Simulation summary

Compound & Symmetry & Case & Theory & Remark & Result \\
\hline
Sr$_{2}$BiIn$_{3}$O$_{8}$ & R3m & absolute temperature 600 K & r2SCAN meta-GGA & - & Λ$_{median}$ of heat-carrying phonons 26 nm; median phonon group velocity (heat-carrying modes) 2.2 km s⁻¹; median lifetime of heat-carrying phonons 10 ps \\
TaPd2 & Immm & at 600 K & r2SCAN meta-GGA & metallic, and in good metals electrons carry most of the heat; by r2SCAN, their part is 47 W/(m K) at 300 K; the lattice part leaves out scattering by electrons, so may be too high & lattice thermal conductivity 5.0 W/(m K); lattice thermal conductivity κ$_{pure}$ of isotopically pure material 5.1 W/(m K); phonon thermal conductivity κ$_{ph}$ in grains of size 100 nm 4.3 W/(m K); lattice component of thermal diffusivity 1.9 mm²/s; heat capacity at constant volume (C$_{v}$) 2.64 MJ/(m³ K); heat-capacity-weighted mean anharmonic linewidth relative to frequency (%) 2.0 \\
Cd4TeSeS2 & I-42m & - & r²SCAN+rVV10 and r²SCAN & - & averaged LO-phonon energy E$_{LO}$ 30 meV \\
Nb$_{4}$Ni$_{2}$N & Fd$\bar{3}$m & - & r2SCAN meta-GGA & - & λ 0.34; Σλ_ν/λ for the three lowest phonon branches (ν = 1–3) 5 %; SC transition temperature (Tc) 0.00 K; superconducting Tc from anisotropic theory 0.00 K; electronic specific heat coefficient γ including electron-phonon enhancement 12 mJ/(K² mol of formula units); D(E$_{F}$) including both spins 0.54 per eV per atom \\